PBEsol on r2SCAN geometries run on titanium diboride (P6/mmm, #191), Ca-on-Ti substitution (remark: not checked against measurements; may not be converged with the cell's size) finished: solution energy (against bulk Ca and bulk Ti) = 4.09 eV
HSE run on monoclinic zirconia, defect pair of a F interstitial and a Ge-on-Zr substitution, charge 0, spin 1/2, about C1 symmetry, nucleus: O with 3 Zr at 2.04 to 2.11 Å, 4.58 Å from the atom with the most spin (remark: a lower, rearranged state exists) finished: isotropic ¹⁷O hyperfine coupling a = -4.53 MHz, axial ¹⁷O hyperfine coupling b (A∥ = a + 2b) = -3.06 MHz, quadrupole coupling eQVzz/h of ¹⁷O = -0.83 MHz, field-gradient asymmetry η = 0.32, net spin on the atom (in its Voronoi cell) = 0.017 electrons, net s spin on the atom (in its PAW sphere) = 0.001 electrons
HSE run on O vacancy in the vicinity of the a-SiO2/a-Y2O3 interface, layer: amorphous Y2O3, distance from interface 1: 5.3 Å, bonded atoms: 3 Y (remark: one site in one model; a lower structure may be missing; this method missed its lab check) finished: transition level above valence band of amorphous Y2O3 (+2/+1) = 3.53 eV, transition level below conduction band of amorphous Y2O3 (+2/+1) = 1.62 eV, transition level above valence band of amorphous SiO2 (+2/+1) = 5.15 eV, transition level below conduction band of amorphous SiO2 (+2/+1) = 2.32 eV
r2SCAN molecular dynamics run on initially bare α-quartz SiO2(0001), closed by siloxane bridges, then modified (added HCl: 3.5 per nm²), recoil ejection of H from the surface, kick along the outward normal to the H atom, which has 1 H-O bond to the surface and is outermost, 1.44 nm² cell at 0 K, one trajectory after a recoil of 5.906 eV finished: gain in potential energy (at 1.73 fs) = 2.31 eV, gain in potential energy (at 4.29 fs) = 4.57 eV, gain in potential energy (at 9.49 fs) = 5.34 eV, gain in potential energy (at 16.7 fs) = 5.51 eV, gain in potential energy (at 23.25 fs) = 5.50 eV
HSE06 on r2SCAN geometries run on amorphous Ga-Zn oxide (Ga:Zn = 1:2), Zn atom (with a share of the trapped electrons; neighbours O at 1.93, 2.04 and 2.05 Å; nearest metal Zn at 2.48 Å; 4.13 Å from the defect) at interstitial H (charge -1; as a hydroxyl; nearest metals Zn at 2.3 Å, Zn at 2.4 Å, Zn at 2.6 Å, Zn at 2.7 Å and Ga at 3.0 Å) (remark: such values missed their lab check; a learned potential made the glass; metals trap two of the electrons, and in HSE06 such forms are almost never as stable as charge +1; includes a lasting rearrangement of the glass) finished: quadrupole coupling C_Q of ⁶⁷Zn = -17.9 MHz, field-gradient asymmetry η = 0.49
r²SCAN run on B substituting for Si at the coincidence interface of tetragonal MoSi2(110) with N-terminated TiN(111), substituting on the most compressed Si site, one solute atom per 0.71 nm², matched at 4:9 surface cells, rotated by 0.1°, TiN strained by 0.9% and 0.6% (remark: not checked against measurements; an idealized interface, with no sites tried inside the TiN) finished: segregation energy from a substitutional site in bulk MoSi2 (negative if bound) = -0.71 eV
harmonic transition-state theory on optB88-vdW//rev-vdW-DF2 run on reaction HfCp(NH)Cl* → Hf(HCl)CpN* on Hf/N-terminated HfN(100) (remark: the same calculation in rev-vdW-DF2 missed its lab check on barriers; probably too high; no saddle, and the path may rise further; a reactant or product has no intact minimum) finished: log10 of the forward rate constant in s⁻¹ (200 °C) = -24.0, log10 of the forward rate constant in s⁻¹ (300 °C) = -17.3, log10 of the forward rate constant in s⁻¹ (400 °C) = -12.6
LAK on r2SCAN geometries run on amorphous In-Ga-Zn oxide (In:Ga:Zn = 5:1:3), O atom (bonded to 1 In and 3 Zn; 3.98 Å from the defect) at interstitial H (charge -1; as a hydroxyl; nearest metals In at 2.5 Å, In at 2.5 Å, Zn at 2.5 Å, In at 2.6 Å and In at 2.7 Å) (remark: such values missed their lab check; a learned potential made the glass; it may ionize in a larger cell; metals trap two of the electrons, and in HSE06 such forms are almost never as stable as charge +1; includes a lasting rearrangement of the glass) finished: quadrupole coupling C_Q of ¹⁷O = 1.96 MHz
HSE06 on r2SCAN geometries run on amorphous multicomponent oxide with In, Ga and Zn cations in a mole ratio of 1:4:1, O atom (bonded to 3 Ga; 2.83 Å from the defect) at an O vacancy (charge +2; the missing O was bonded to 1 In, 1 Ga and 1 Zn; nearest metals Ga at 2.0 Å, Zn at 2.3 Å, In at 2.8 Å, Ga at 3.1 Å and Zn at 3.1 Å) (remark: such values missed their lab check; a learned potential made the glass; includes a lasting rearrangement of the glass) finished: quadrupole coupling C_Q of ¹⁷O = 5.65 MHz
PBEsol + Landauer transport run on (32-53) TB in TaN (WC structure) (remark: the same calculation in r2SCAN missed its lab check on pure metals' clean boundaries; a lower structure may exist; sensitive to the cell, as the crystal has few channels) finished: specific resistance = 43.2 fΩ m², mean electron reflection probability = 64.7 %, Landauer conductance per area = 0.01499 ×10¹⁵ S/m²
r2SCAN + harmonic transition-state theory run on WN (Pm-3m), S migration by the interstitial mechanism, at rest S takes a site of N and pushes that atom out (remark: not checked against measurements; the lowest interstitial has a host atom off its site, which may take a high barrier to reach; in the undisturbed crystal it would dissolve less, bind to vacancies more strongly and perhaps move faster; one saddle of the network is mostly a move of host atoms, with an assumed prefactor; a lower path may have been missed; most of the impurity would be trapped at vacancies, so a measured diffusivity would be lower) finished: log10 of the diffusivity in m²/s (100 °C) = -71.9, log10 of the diffusivity in m²/s (400 °C) = -43.0, log10 of the diffusivity in m²/s (800 °C) = -29.6, activation energy of diffusion (Arrhenius slope at 400 °C) = 4.81 eV, log10 of the diffusion prefactor D0 in m²/s (400 °C) = -6.9
r²SCAN run on w-aluminum nitride, defect pair of a Ge-on-Al substitution and a B-on-Al substitution, Cs geometry, charge q = +1 finished: mean distance from B to 3 N neighbours (for the defect's B) = 1.646 Å, net spin moment = 0 μB
HSE run on Ga dangling bond (backed by two As and one O) with Ge in place of the Ga near the interface of Al2O3 on cation-terminated In0.5Ga0.5As(001), 0.3 Å inside In0.5Ga0.5As from interface 2, where its bottom cation-terminated (001) surface meets Al2O3 (remark: one site in one model; this method missed its lab check) finished: isotropic Ge-73 hyperfine coupling of the atom with the most spin (charge state -1) = -47.2 MHz
HSE run on zincite (zinc oxide), defect pair of a vacancy on the Zn sublattice and an Ag-on-Zn substitution, charge +1, spin 1, about C1 symmetry, nucleus: O with 3 Zn at 1.97 to 1.99 Å and 1 Ag at 2.25 Å, 6.25 Å from the atom with the most spin (remark: the ground state is unsure) finished: principal ¹⁷O hyperfine value (smallest in size) = 4.89 MHz, principal ¹⁷O hyperfine value (middle in size) = 5.32 MHz, principal ¹⁷O hyperfine value (largest in size) = 44.5 MHz, core-polarization part of the isotropic ¹⁷O hyperfine coupling = -11.4 MHz
optB88-vdW on rev-vdW-DF2 geometries run on unmodified iridium (111), ordered monolayer of the phosphonic acid C6H2F5O3P (R-PO(OH)2 → RPO3H* + ½ H2, R = pentafluorophenyl), Γ = 3.93 molecules nm⁻², 2/cell (remark: this kind of calculation missed its lab check; such changes were mostly too negative; noisy by about 0.05 eV) finished: change in work function on coating = -0.75 eV
r2SCAN on r2SCAN+rVV10 geometries run on clean h-La2O3(0001) surface, O atom (bonded to C, and to La of the surface; accepting an H bond from O) of intact adsorbed acetylacetone (enol), adsorption density 0.83 nm⁻² (remark: at best metastable, as a reacted form is lower; a little less sure, as it converged slowly) finished: Bader charge of O (with the core hole, counting its charge) = -0.75 e, adsorbate's gain of Bader electrons with the core hole (which overstates the charge transfer) = 0.21
transition-state theory on RPBE with r2SCAN+rVV10's prefactor run on Cl/Mo(211) (single adatom) (remark: the same calculation in r2SCAN+rVV10 missed its lab check on barriers) finished: rate per path of hopping in the second easiest direction (25 °C) = 1.4 s⁻¹, rate per path of hopping in the second easiest direction (100 °C) = 470 s⁻¹, rate per path of hopping in the second easiest direction (250 °C) = 370000 s⁻¹, rate per path of hopping in the second easiest direction (400 °C) = 1.5e+07 s⁻¹
CCSD(T) with measured sublimation enthalpies run on reaction Rh(hfac)(CO)2(g) + 5/4 HCHO(g) → Rh(s) + 2 CF3CHO(g) + 1/2 C2H2(g) + 13/4 CO(g) + 1/4 H2(g), hfac: hexafluoroacetylacetonate finished: reaction enthalpy at 298 K = 2.18 eV
rev-vdW-DF2 run on SiH3N(CH3)2/CoSi(100) adsorption system (Co/Si-terminated, 4.3 PF3/nm² preadsorbed), cell cross-section 1.17 nm^2 (remark: an adsorbed state may be short-lived) finished: net Bader charge on the adsorbate = 0.18 e, work function change on adsorption = -0.55 eV, highest harmonic wavenumber of the adsorbate = 3062 cm-1
r²SCAN run on amorphous Ga-Zn mixed oxide with a molar Ga-to-Zn ratio of 1:5, O atom (neighbours Ga at 1.85 Å (which has 4 O), Zn at 1.93 Å (4 O), Zn at 1.96 Å (4 O); 3.1 Å from the defect) at an O vacancy (charge 0; the missing O was bonded to 4 Zn; nearest metals Zn at 1.6 Å, Zn at 1.7 Å, Zn at 1.9 Å, Zn at 2.4 Å and Zn at 3.1 Å) (remark: not checked against measurements; a learned potential made the glass; with the core hole its sign may differ) finished: initial-state O 1s binding-energy shift (relative to its element's mean in the defect-free film) = -0.10 eV, initial-state O 1s binding-energy shift (relative to the same atom without the defect) = -0.57 eV
r²SCAN run on amorphous In-Ga mixed oxide with a molar In-to-Ga ratio of 3:1, O atom (of a hydroxyl; neighbours Ga at 2.11 Å (which has 6 O), In at 2.27 Å (6 O), In at 2.57 Å (6 O); H at 0.974 Å; 0.97 Å from the defect) at interstitial H (charge +1; as a hydroxyl; nearest metals Ga at 2.4 Å, In at 2.6 Å, In at 2.7 Å, In at 2.8 Å and In at 3.1 Å) (remark: not checked against measurements; a learned potential made the glass; without the cell's charged background, about 0.2 eV higher per unit of positive charge; with the core hole its sign may differ) finished: initial-state O 1s binding-energy shift (relative to its element's mean in the defect-free film) = 0.41 eV, initial-state O 1s binding-energy shift (relative to the same atom without the defect) = 0.80 eV
ωB97X-D3(BJ) run on the gas-phase protolysis Pt(CH3)2CpI + HI → Pt(CH3)CpI2 + CH4 finished: Pt-I distance (new bond in the first product) = 2.58 Å, Pt-I Mayer bond order (new bond in the first product) = 0.84, Hirshfeld charge on the Pt in the first product = 0.41 e, H-C distance (new bond in the second product) = 1.10 Å, H-C Mayer bond order (new bond in the second product) = 1.00
r²SCAN run on CuAu-I ordered GaInAs2 (P-4m2, #115), defect pair of a H interstitial and a Si-on-In substitution, q = 0, mostly random alloy modeled by alternating In/Ga (001) layers finished: Bader charge of Ga (mean over 4 atoms 4.4 Å from the defect's centre) = 0.68 e, Bader charge of In (mean over 2 atoms 4.4 Å from the defect's centre) = 0.71 e
r²SCAN run on amorphous Ga-Zn mixed oxide with a molar Ga-to-Zn ratio of 5:1, Ga atom (bonded to 4 O at 1.82 to 1.88 Å) (the lower in coupling of 2 such), quenched, defect-free, sample ID 5 (remark: such values missed their lab check; a learned potential made the glass) finished: quadrupole coupling C_Q of ⁷¹Ga = -8.9 MHz, field-gradient asymmetry η = 0.62
r²SCAN run on vanadium trialuminide (I4/mmm, #139), D0₂₂, ideal tension in [001], relaxed transverse and shear stresses (remark: run without spin, though a magnetic state lies lower at the highest stress; past the first instability in r2SCAN) finished: volume change (at 17.5% tensile strain) = 14.6 %, volume change (at 20% tensile strain) = 16.9 %, volume change (at 22.5% tensile strain) = 19.1 %, volume change (at 25% tensile strain) = 21.4 %, volume change (at 27.5% tensile strain) = 23.5 %, volume change (at 30% tensile strain) = 25.7 %
HSE run on V_Ge near the HfO2/Ge(001) interface, 4-fold Ge-coordinated site in Ge, 1.8 Å away from interface 1, where the upper Ge(001) face meets HfO2 (remark: one site in one model; a metastable level; includes a wider rearrangement of the stack; not converged with the cell's size; this method missed its lab check) finished: vertical level above valence band of Ge (charge 0 to -1) = 0.21 eV, relaxation energy after the vertical transition (charge 0 to -1) = 0.16 eV, vertical level above valence band of Ge (charge -1 to 0) = -0.03 eV, relaxation energy after the vertical transition (charge -1 to 0) = 0.09 eV, mass-weighted displacement ΔQ between the charge states (0/-1) = 2.8 amu^½ Å
HSE06 ΔSCF on r2SCAN+rVV10 geometries run on Si3N4(0001) (β phase, NH2: 6.0 nm⁻², NH: 6.0 nm⁻²), Cl atom (in a molecule with no bond to the surface; bonded to Hf; one of 2 alike) of intact adsorbed HfCp2Cl2, adsorption density 0.67 nm⁻² (remark: its lab check passed, but had no case like this) finished: core-level Cl 2p3/2 binding energy (from the vacuum level of the adsorbate-free surface, calibrated to one measured line) = 203.08 eV
PBEsol ΔSCF on r2SCAN+rVV10 geometries run on amorphous InGaZnO4 bearing 6.9 OH groups per square nanometer, surface Zn atom (bonded to 4 O; 2.6 Å below the adsorbate-free surface's top heavy atom) beside the adsorbed product of the step O-H* + O-AlEt2* → (O)2AlEt* + C2H6 (earlier: AlEt3 monomer binds at O-H and loses Et as C2H6), adsorption density 0.86 nm⁻² (remark: its lab check passed, but had no case like this; one small patch, and a learned potential made the glass; the surface is metastable, as it has a lower form; its calibration, in a metal, may not carry over; the product may have lower forms) finished: core-level Zn 2p3/2 binding energy (from the vacuum level of the adsorbate-free surface, calibrated to one measured line) = 1025.87 eV
r2SCAN+rVV10//rev-vdW-DF2 run on HfSi(210) surface step from NH3* + F* to NH2* + HF* (reaction on the Si-terminated slab, bulk cell b < c < a) (remark: the same calculation in rev-vdW-DF2 missed its lab check) finished: activation barrier from the separately adsorbed reactants = 1.93 eV
HSE06 ΔSCF on r2SCAN geometries run on 4H-silicon carbide (P6_3mc, #186), defect pair of an O interstitial and a C interstitial, 4H polytype, charge -2, on the C site with 4 Si at 1.88 to 1.90 Å, atom: O with 1 C at 1.44 Å and 3 Si at 1.86 to 2.01 Å, part of the defect (remark: such values missed their lab check) finished: core-level O 1s binding-energy shift (relative to O on C's site at charge +2) = -3.84 eV
r²SCAN run on zirconium disilicide (Cmcm, #63), Mn in solid solution, rich limits from the elemental reference phases or the onset of spontaneous vacancy formation, neglecting secondary compound phases (remark: not checked against measurements) finished: equilibrium activation energy of diffusion as an interstitial, from its most stable site (Zr-rich) = 3.46 eV, equilibrium activation energy of diffusion as an interstitial, from its most stable site (Si-rich) = 3.46 eV
ωB97M-V/SMD//B3LYP-D4 run on Sc(OH)F(H2O)-NHSc(OH)2(H2O)(aq), prior to attack on the bond marked by the dash finished: Sc-N Wiberg bond order (bond to the leaving group) = 0.47, intrinsic atomic orbital charge on the central Sc = 1.50 e, intrinsic atomic orbital charge on the leaving N = -1.04 e, HOMO energy = -10.675 eV, LUMO energy (may be a diffuse state) = 0.479 eV